First-principles data

PBEsol gives random substitution of nitrogen by boron in cubic TiN (titanium(III) nitride) (space group Fm-3m, #225) (12.0 per 100 lattice sites, or 24% of the N sites) a minimum B–B nearest-neighbor distance of 2.99 angstrom, a d_min(B–N) of 2.98 angstrom, a d_min(B–Ti) of 2.12 angstrom, a minimum N–N nearest-neighbor distance of 2.94 angstrom, a d_min(N–Ti) of 2.08 angstrom and a minimum Ti–Ti nearest-neighbor distance of 2.92 angstrom.